- VSi₂ (P6₂22), P bound to the Si vacancy, phosphorus with 5 V and 9 Si in its coordination shell: PBEsol on rescaled r2SCAN geometries (remark: not checked against measurements) Eb of interstitial P to the vacancy (no ZPE, Eb > 0 for attraction) 6.53 eV, Eb(P–vacancy) for interstitial P (positive = bound, incl. r²SCAN ZPE) 6.56 eV
- TiSi₂ (Fddd), P bound to the Ti vacancy, P with 7 Si and 4 Ti neighbors, one Si having left its site to become an antisite on the Ti sublattice: r2SCAN (remark: not checked against measurements; the lowest interstitial has a host atom off its site, which may take a high barrier to reach; in the undisturbed crystal it would dissolve less, bind to vacancies more strongly and perhaps move faster) binding energy Eb between the vacancy and the P interstitial (zero-point vibrations included, positive if binding is favourable) 1.93 eV